monoclinic K2ScSbTe2S2 in No. 10 | optB86b-vdW (remark: doubtful: the cell and its end members may not have kept one structure) | energy of mixing ΔE_mix (reference states: K2ScSbTe4 and K2ScSbS4, both in space group P2/m): 93.34 meV atom⁻¹